ZnTi2N [No. 194], silicon substituting for zinc (SiZn), 1 of 8 replaced | r²SCAN | cell parameter a 3.000 angstrom | c-axis lattice parameter 13.23 angstrom | ⟨d_NN⟩ (dopant site, 12-fold coordination) 2.873 angstrom | per-atom volume change ΔV/V_0 -0.853 %
tetragonal AlNaH4(101) slab, thickness t = 4.5 Å | WC | EA 1.48 eV
AuUCsTe3 [No. 63] | GGA-PBEsol | total magnetic moment per atom 0.33 μ_B/atom
InAgBaP2 [No. 12] | GGA-PBEsol | mean atomic volume 25.5 A^3/atom
CrPtPdNi [F222], neutral Ni vacancy, 32-atom cell, from the pure elements | GGA-PBEsol | E_f 1.28 eV
AlAu3Pd4 [No. 139], neutral gold monovacancy (VAu) (next to 4 Au and 8 Pd), 32-atom host supercell | r²SCAN | average DOS within approximately ±0.4 eV of the Fermi level 0.343 states/eV per atom
Pt6Sr2BP [No. 166], neutral phosphorus self-interstitial (P_i), relative to the pure elements, supercell of 30 atoms | PET-OMat-S (machine-learned potential) | E_f 0.45 eV
TaInMn2O6 [No. 146], lead substituting for indium (PbIn), 1 of 4 replaced | r2SCAN+rVV10 | total magnetic moment per cell 1 μ_B | highest spin moment of any atom 4.319 μ_B
Si5C [No. 10], neutral silicon self-interstitial (Si_i), Si-rich limit, 24-atom supercell | TM (remark: doubtful: it includes the strain energy of another functional's geometry) | E_f 0.95 eV
Au2Zn2Al, (010) film, about 14 Å thick (on the ordered crystal's own axes), with Ni for the outermost Au | GGA-PBEsol (remark: doubtful: the cells may differ in a second way, such as a distortion that only some of them made, so their differences needn't come from the stated change) | average DOS within approximately ±0.2 eV of the Fermi level 0.349 states/eV per atom
Ta2SrO6 [No. 62], silver substituting for strontium (AgSr), 1 of 4 replaced | GGA-PBEsol (remark: doubtful: the moment doesn't fit the electron count, so bands are partly filled on this k-mesh) | total magnetic moment per cell 0.833 μ_B | highest spin moment of any atom 0.327 μ_B
geikielite (TiMgO3) [No. 148], (10-11) slab, thickness t = 16.7 Å | HSE | theoretical E_g (direct) 5.175 eV; vs experimental value: bulk TiMgO3 (geikielite, R-3): band gap = 3.7 eV